{"compound": "Cd3MgSeTe3", "space_group": "Pmm2", "method": "OFR2", "volume [A^3/atom]": 32.3}
{"compound": "NbCuZn", "space_group": "P-6m2", "method": "vdW-DF3-opt1", "volume [A^3/atom]": 14.1}